First-principles data

Al (space group Fm-3m, no. 225), randomly placed In atoms on Al sites, N_defects/N_sites = 5.8/100 by PBEsol => r.m.s. atomic displacement √⟨u²⟩ relative to the lattice sites 0.08 angstrom, largest principal strain against the equal-volume perfect lattice in any cell, good to 2 points 0.3 %